| Crystal | Method | Remark | Forward barrier E_a,fwd, referenced to the adsorbed reactant [eV] |
|---|---|---|---|
| surface reaction C2H5_ads → C2H4_ads + H_ads on single-crystal Ni(111) | rev-vdW-DF2 | this method missed its lab check | 0.23 |